Computed values

With r2SCAN meta-GGA, we obtain for chlorine incorporated on the oxygen sublattice (ClO) in cubic lanthana (Ia-3) a net atomic charge of Cl from Bader analysis, defect charge state +1 of -0.76 e.